DFT results

HSE06 ΔSCF on r2SCAN+rVV10 geometries predicts that an O atom (bonded to H and C; donating an H bond to O) of intact adsorbed acetic acid on aminated (001) surface of monoclinic HfO₂ with 3.8 bridging NH₂ and 3.8 bridging OH groups per nm² (θ = 0.95 nm⁻²) (remark: its lab check passed, but had no case like this; the surface is metastable, as it has a lower form; at best metastable, as a reacted form is lower; a bond of the surface opens) has a BE(O 1s) relative to E_vac of the surface prior to adsorption (single-line experimental calibration) of 537.33 eV and an EB(O 1s) − EB(substrate O 1s) of 2.63 eV.
r2SCAN ΔSCF on r2SCAN+rVV10 geometries predicts that an O atom (in C2H8GaHfO3; bonded to H, Hf and Ga) of the adsorbed product of the step Hf-O-H* + GaMe3 → Hf-O-GaMe2* + CH4 (earlier: HfCl4 binds at O-H and loses Cl as HCl, then H2O replaces the grafted group's Cl with OH, releasing HCl (three times)) on silanol-terminated SiO₂ (α-cristobalite, (101) face) with 4.9 single ≡Si–OH sites per nm² (θ = 0.61 nm⁻²) (remark: its lab check passed, but had no case like this; the product may have lower forms) has a BE(O 1s) relative to E_vac of the surface prior to adsorption (single-line experimental calibration) of 538.27 eV, an EB(O 1s) − EB(substrate O 1s) of 0.29 eV, an O 1s CLS in the initial-state approximation, relative to the substrate peak of 0.30 eV and an O 1s final-state shift vs. the substrate line of -0.01 eV.
HSE06 ΔSCF on r2SCAN+rVV10 geometries predicts that a surface O atom (bonded to H and Al, and to Ga of the adsorbate; level with the adsorbate-free surface's top heavy atom) beside intact adsorbed GaMe3 on a-Al₂O₃ functionalized with OH at 7.2 groups/nm² (θ = 0.90 nm⁻²) (remark: its lab check passed, but had no case like this; one small patch, and a learned potential made the glass; the surface is metastable, as it has a lower form; a bond of the surface opens) has a BE(O 1s) relative to E_vac of the surface prior to adsorption (single-line experimental calibration) of 536.99 eV and an EB(O 1s) − EB(substrate O 1s) of 1.00 eV.